bare Pt(111) slab, surface Pt atom (bonded to 9 Pt, and to Ga of the adsorbate; level with the adsorbate-free surface's top heavy atom; one of 3 alike) beside reacted GaEt3 (split into C2H5Ga (on Pt) and 2 × C2H5 (on Pt)), surface coverage 0.94 nm⁻² by r2SCAN on r2SCAN+rVV10 geometries (remark: other products may be lower) → Bader charge on Pt in the ground state -0.22 e, Bader charge on Pt in the core-hole state, including the charge of the hole -0.12 e
In-Ga-Zn oxide (amorphous, 1:3:2 metal atomic ratio), Ga atom (bonded to 5 O; 3.72 Å from the defect) at an O vacancy (charge 0; the missing O was bonded to 2 Ga and 2 Zn; nearest metals Zn at 1.5 Å, Ga at 1.5 Å, Zn at 2.3 Å, Ga at 2.3 Å and Ga at 3.5 Å) by DFT (r2SCAN) (remark: not checked against measurements; a learned potential made the glass; with the core hole its sign may differ) → initial-state ΔBE(Ga 1s) vs. the Ga mean in the defect-free film 0.05 eV, Ga 1s binding energy shift in the initial-state approximation, relative to the same atom without the defect 0.04 eV
copper dialuminide (I4/mcm), Ti_Al-N_i pair, θ-phase supercell with 96 lattice sites by RPBE on rescaled r2SCAN geometries (remark: not checked against measurements; only an order of magnitude, with no vibrational entropy) → log₁₀ K_pair at 100 °C (dilute-limit equilibrium ratio of pair concentration to the product of isolated-solute concentrations, all per host atom) 2.4, log₁₀ K_pair at 400 °C (dilute-limit equilibrium ratio of pair concentration to the product of isolated-solute concentrations, all per host atom) 1.9
a Ge dangling bond (backed by three Si) with added F near the interface of SiO2 on relaxed Si0.75Ge0.25(001), 0.6 Å into the Si0.75Ge0.25 from interface 2 by hybrid DFT (HSE06) (remark: one site in one model; the site was built around H, so may be tight; a lower structure may be missing; not checked against measurements) → binding energy with respect to atomic F (positive = exothermic binding), q = 0 → 0 4.52 eV, energy released on binding a free F atom when EF lies at the top of the Si0.75Ge0.25 valence band 4.52 eV, BE w.r.t. free F atom (positive = bound, midgap EF in Si0.75Ge0.25) 4.52 eV, F binding energy Eb (free-atom reference, positive if bound, EF at the Si0.75Ge0.25 CBM) 4.22 eV